formula, symmetry, method, result
hexagonal Nb2Mn3Ru, P6_3/mmc, r2SCAN meta-GGA, field gradient Vzz (Nb) -1.19 ×10²¹ V/m²; field gradient's asymmetry (Nb) 0.68; quadrupole coupling size (Nb) 9.17 MHz; highest NQR line (Nb) 1.47 MHz; field gradient Vzz (Mn) 2.24 ×10²¹ V/m²; field gradient's asymmetry (Mn) 0.26
orthorhombic Zr3AlO, Cmcm, r2SCAN meta-GGA, quadrupole coupling size (O) 0.867 MHz; highest NQR line (O) 0.236 MHz
tetragonal La12InSn3, P4/mmm, r2SCAN meta-GGA, plasma frequency 3.29 eV; rms Fermi velocity 3.38 ×10⁵ m/s; resistivity times mean free path 16.5 ×10⁻¹⁶ Ω m²; lowest plasma frequency 3.19 eV; highest plasma frequency 3.35 eV; resistivity times mean free path along best axis 16.0 ×10⁻¹⁶ Ω m²
tetragonal Ni9AlAs2, P4/mmm, r2SCAN meta-GGA, field gradient Vzz (Al) -0.06 ×10²¹ V/m²; field gradient's asymmetry (Al) 0.00; quadrupole coupling size (Al) 0.228 MHz; highest NQR line (Al) 0.068 MHz; field gradient Vzz (As) 1.18 ×10²¹ V/m²; field gradient's asymmetry (As) 0.00
orthorhombic Y6PtAu5, Immm, r2SCAN meta-GGA, mean Bader basin volume (Y) 15.4 Å³; mean Bader basin volume (Pt) 30.9 Å³; mean Bader basin volume (Au) 29.9 Å³
tetragonal Ba2Sc2Sb2P, I4/mmm, r²SCAN+rVV10, interband ε2 (0.5 eV) 19; interband ε2 (0.75 eV) 7.7; interband ε2 (1 eV) 4.7; interband ε2 (1.25 eV) 6.5; interband ε2 (1.5 eV) 6.7; interband ε2 (2 eV) 9.8
tetragonal TiTa5Nb4, P4/mmm, r2SCAN meta-GGA, "electrons per atom (filled shells, Ti 3d) 2.8; band centre from the Fermi level (filled shells, Ti 3d) -1.22 eV; electrons per atom (filled shells, Ta 5d) 4.0; band centre from the Fermi level (filled shells, Ta 5d) -1.63 eV; electrons per atom (filled shells, Nb 4d) 4.3; band centre from the Fermi level (filled shells, Nb 4d) -1.72 eV"
cubic V6IrAl, Pm-3, r2SCAN meta-GGA, interband ε2 (3 eV) 18; interband ε2 (5 eV) 11